KScPuCl$_6$ in P$\bar{3}$1c, no. 163 | r2SCAN+rVV10 | electron density of states mass 14 m_e | effective density of conduction states at 300 K 1.3e+21 per cm³ | distance to the next conduction band of its spin 0.00 eV | distance to the conduction bottom of the other spin 0.26 eV | hole mass 34 m_e | hole density of states mass 18 m_e
Mg$_6$Bi$_2$PN in Fm$\bar{3}$m, no. 225 | r2SCAN meta-GGA | electron density of states mass 0.096 m_e | effective density of conduction states at 300 K 7.5e+17 per cm³ | distance to the next conduction band 0.02 eV | hole mass 0.38 m_e | hole density of states mass 1.0 m_e | effective density of valence states at 300 K 2.7e+19 per cm³
C13H12O2S2 in P21 | r2SCAN+rVV10 | electron density of states mass 11 m_e | effective density of conduction states at 300 K 9.5e+20 per cm³ | distance to the next conduction band 0.00 eV | hole mass 6.3 m_e | hole density of states mass 9.4 m_e | effective density of valence states at 300 K 7.3e+20 per cm³
ErP3O9 in Cc | r2SCAN meta-GGA | electron density of states mass 0.54 m_e | effective density of conduction states at 300 K 1e+19 per cm³ | distance to the next conduction band 1.03 eV | hole mass 7.5 m_e | hole density of states mass 10 m_e | effective density of valence states at 300 K 8.1e+20 per cm³
SrAg$_2$SnSe$_2$S$_2$ in C2, no. 5 | r2SCAN+rVV10 | electron density of states mass 0.29 m_e | effective density of conduction states at 300 K 3.9e+18 per cm³ | distance to the next conduction band 1.32 eV | hole mass 0.40 m_e | hole density of states mass 0.43 m_e | effective density of valence states at 300 K 7.1e+18 per cm³
C8H22N8NiO10 in P-1 | r2SCAN+rVV10 | electron density of states mass 10 m_e | effective density of conduction states at 300 K 8.1e+20 per cm³ | distance to the next conduction band of its spin 0.08 eV | distance to the conduction bottom of the other spin 0.76 eV | hole density of states mass 19 m_e | effective density of valence states at 300 K 2.1e+21 per cm³
BaSr$_3$Bi$_4$O$_{12}$ in P1, no. 1 | r2SCAN meta-GGA | electron density of states mass 0.41 m_e | effective density of conduction states at 300 K 6.7e+18 per cm³ | distance to the next conduction band 0.08 eV | hole mass 1.1 m_e | hole density of states mass 3.0 m_e | effective density of valence states at 300 K 1.3e+20 per cm³
Ra$_2$AmNbO$_6$ in Fm$\bar{3}$m, no. 225 | r2SCAN meta-GGA | electron density of states mass 7.4 m_e | effective density of conduction states at 300 K 5.1e+20 per cm³ | distance to the next conduction band of its spin 0.56 eV | distance to the conduction bottom of the other spin 0.83 eV | hole mass 2.4 m_e | hole density of states mass 4.3 m_e
FrNa$_5$As$_2$ in Immm, no. 71 | r2SCAN+rVV10 | electron density of states mass 0.087 m_e | effective density of conduction states at 300 K 6.4e+17 per cm³ | distance to the next conduction band 1.67 eV | hole mass 1.2 m_e | hole density of states mass 3.3 m_e | effective density of valence states at 300 K 1.5e+20 per cm³
CaAg(SeO4)2 in C2/m | r2SCAN meta-GGA | electron density of states mass 14 m_e | effective density of conduction states at 300 K 1.3e+21 per cm³ | distance to the next conduction band of its spin 2.73 eV | hole mass 2.9 m_e | hole density of states mass 3.5 m_e | effective density of valence states at 300 K 1.7e+20 per cm³
Rb$_2$TcBr$_5$F in I4mm, no. 107 | r2SCAN+rVV10 | electron density of states mass 11 m_e | effective density of conduction states at 300 K 8.8e+20 per cm³ | distance to the next conduction band of its spin 0.12 eV | hole mass 3.1 m_e | hole density of states mass 4.4 m_e | effective density of valence states at 300 K 2.3e+20 per cm³
LiTl(NO$_3$)$_2$ in C2/c, no. 15 | r2SCAN meta-GGA | electron density of states mass 4.3 m_e | effective density of conduction states at 300 K 2.2e+20 per cm³ | distance to the next conduction band 0.02 eV | hole mass 4.7 m_e | hole density of states mass 6.9 m_e | effective density of valence states at 300 K 4.5e+20 per cm³
GdCoH$_3$ in Cmcm, no. 63 | r2SCAN meta-GGA | electron density of states mass 1.1 m_e | effective density of conduction states at 300 K 3e+19 per cm³ | distance to the next conduction band of its spin 0.00 eV | hole mass 3.2 m_e | hole density of states mass 5.6 m_e | effective density of valence states at 300 K 3.4e+20 per cm³
Rb2SrMgBr6 in P21/c | r2SCAN+rVV10 | electron density of states mass 0.33 m_e | effective density of conduction states at 300 K 4.8e+18 per cm³ | distance to the next conduction band 0.63 eV | hole mass 6.4 m_e | hole density of states mass 10 m_e | effective density of valence states at 300 K 8e+20 per cm³
gallium arsenide (GaAs) in P4$_2$/mnm, no. 136 | r2SCAN+rVV10 | electron density of states mass 0.38 m_e | effective density of conduction states at 300 K 5.8e+18 per cm³ | distance to the next conduction band 0.00 eV | hole mass 0.50 m_e | hole density of states mass 1.1 m_e | effective density of valence states at 300 K 3e+19 per cm³ [measured: GaAs (zinc blende, F-43m): hole mass = 0.5 m_e]
C$_{22}$H$_{16}$N$_2$O$_8$ in P$\bar{1}$, no. 2 | r2SCAN+rVV10 | electron density of states mass 5.6 m_e | effective density of conduction states at 300 K 3.3e+20 per cm³ | distance to the next conduction band 0.91 eV | hole mass 20 m_e | hole density of states mass 15 m_e | effective density of valence states at 300 K 1.4e+21 per cm³